{"formula": "CrPt6Au", "sg": "P4/mmm", "case": "spins ferromagnetic", "xc": "WC", "density of electronic states g(E) within roughly 0.4 eV on either side of the Fermi level [states/eV per atom]": 1.157, "spin polarization P close to the Fermi level [%]": 30.44, "maximum site-projected spin moment [Bohr magnetons]": 2.591}
{"formula": "Ti2TaMoC3", "sg": "P-1", "case": "+1% biaxial strain in the (010) plane", "xc": "HSE", "density of electronic states g(E) within roughly 0.4 eV on either side of the Fermi level [states/eV per atom]": 0.327, "total energy per atom referenced to zero strain [meV/atom]": 3.278, "average of the two in-plane principal stresses (tension taken as positive) [GPa]": 4.572}